First-principles data

SevenNet-0 (machine-learned potential) run on Ti₃Al₃C₅ (space group P6₃/mmc, no. 194) finished: single-crystal elastic constant C44 = 119.1 GPa, Poisson's ratio νH in the Hill approximation = 0.255, aggregate compressional wave velocity VP = 9.459 km s⁻¹, polycrystalline shear wave velocity = 5.425 km s⁻¹, Debye temperature derived from elastic moduli = 810.8 K
PET-MAD-S 1.6 (machine-learned potential) run on Cs₂TiWI₆ (space group P3̄m1, no. 164) finished: single-crystal elastic constant C44 = 14.41 GPa, Poisson's ratio νH in the Hill approximation = 0.254, aggregate compressional wave velocity VP = 2.419 km s⁻¹, polycrystalline shear wave velocity = 1.389 km s⁻¹, Debye temperature derived from elastic moduli = 137.6 K